AlH(CH3)I on Al-terminated θ-CuAl2(001); optB88-vdW//rev-vdW-DF2 (remark: the same calculation in rev-vdW-DF2 missed its lab check); adsorption energy (negative if bound): -1.91 eV; formation energy (against Al(s), CH4(g), HI(g) and H2(g)): -2.00 eV